Calculated properties

1. MgTe2 [Pnnm]: HSE (remark: without LO-TO splitting) ω_max(Γ) 228 cm-1
2. Zn2GeSiN4 [I-4], -3% biaxial strain in the (001) plane: r²SCAN volume per atom 10.5 A^3/atom